First-principles data

GGA-PBEsol gives Zr5Ge3 (P6_3/mcm) a density of states within about 0.4 eV of the Fermi energy of 0.506 states/eV per atom.

PW91 predicts that LaY3Al8 (P-4m2) has a density of states within about 0.4 eV of the Fermi energy of 0.531 states/eV per atom.

GGA-PBEsol predicts that TiCoSi (P-62m) has a density of states within about 0.4 eV of the Fermi energy of 0.704 states/eV per atom.

GGA-PBE gives Ta2TiC3 (P-3m1) a density of states within about 0.4 eV of the Fermi energy of 0.325 states/eV per atom.